[r2SCAN+rVV10] wurtzite Al0.67Sc0.33N with 16.7% In on the cation sublattice, stress-free, one quasi-random Al24Sc16In8N48 cell: (Z*11 + Z*22)/2 of N, mean, with axis 3 along c = -2.79 e, mean transverse (Born) effective charge Z*T of N for displacement and polarization along c = -2.95 e
[r2SCAN+rVV10] wurtzite Al0.75Sc0.25N with 8.33% Y on the cation sublattice, (0001) film at +2% biaxial strain, one quasi-random Al32Sc12Y4N48 cell: (Z*11 + Z*22)/2 of N, mean, with axis 3 along c = -2.77 e, mean transverse (Born) effective charge Z*T of N for displacement and polarization along c = -2.98 e